Computed values

Calculations on HCOOH* → CHOH* + O* on Mo(110) already carrying 10.7 × 10¹⁴ CO/cm² (in-plane cell area 1.12 nm²) with harmonic transition-state theory on optB88-vdW//rev-vdW-DF2 (remark: the same calculation in rev-vdW-DF2 missed its lab check on clean surfaces' barriers; any barrier to entering the layer is left out) yield a log10(reaction probability per collision from the gas) at 300 °C, site blocking by the layer ignored of -6.5.

Calculations on the breakup of surface-bound HCOOH into adsorbed HCO and OH fragments on the (211) face of rhodium already carrying 2.8 CH2CHCH2 per square nanometer (in-plane cell area 1.07 nm²) with harmonic transition-state theory on r²SCAN+rVV10//rev-vdW-DF2 (remark: the same calculation in rev-vdW-DF2 missed its lab check on clean surfaces' barriers; the layer rearranges into a higher form than its reference, and a lower one may exist; any barrier to entering the layer is left out; the slab's lower magnetic state isn't used) yield a log10(reaction probability per collision from the gas) at 300 °C, site blocking by the layer ignored of -2.0.

Calculations on the reaction Ir(hfac)(CO)2* → Ir(CF3C(O)CC(CF3)O)(CO)2* + H* on Ir(211) precovered with 7.7 NH per nm² (1.82 nm² cell, hfac: hexafluoroacetylacetonate) with harmonic transition-state theory on optB88-vdW//rev-vdW-DF2 (remark: the same calculation in rev-vdW-DF2 missed its lab check on clean surfaces' barriers; the barrier may be far too high, as the path may not begin at the reactant's lowest pose; may be too fast, as any rise to the separated fragments isn't counted) yield a log10(reaction probability per collision from the gas) at 300 °C, site blocking by the layer ignored of -4.1.

Calculations on the reaction Ru(Me-amd)2(CO)2* → Ru(Me-amd)2(CO)* + CO* on Ru(0001) precovered with 5.0 CH3 per nm² (1.59 nm² cell, Me-amd: N,N'-dimethylacetamidinate) with harmonic transition-state theory on rev-vdW-DF2 (remark: this method missed its lab check on clean surfaces' barriers; any barrier to entering the layer is left out; may be too fast, as any rise to the separated fragments isn't counted) yield a log10(reaction probability per collision from the gas) at 300 °C, site blocking by the layer ignored of 0.0.